{"formula": "Al_Si at the (101) twin boundary in C54 TiSi2", "case": "substituting for Si 2.1 Å from the boundary plane, one solute atom per 0.80 nm², with a the shortest axis and c the longest", "xc": "r2SCAN", "remark": "not checked against measurements", "solute binding energy relative to a substitutional site in bulk TiSi2, negative if bound [eV]": -0.08}
{"formula": "Si→W substitution at the coincident-site-lattice interface of C54 TiSi2(001) and body-centered cubic Ta(110)", "case": "substituting for Si 2.5 Å from the interface plane, one solute atom per 1.18 nm², matched at 6:15 surface cells, rotated by 10.7°, Ta strained by 1.6% and 0.2%, with a the shortest axis and c the longest", "xc": "r2SCAN", "remark": "not checked against measurements; an idealized interface, with no sites tried inside the Ta", "solute binding energy relative to a substitutional site in bulk TiSi2, negative if bound [eV]": -1.92}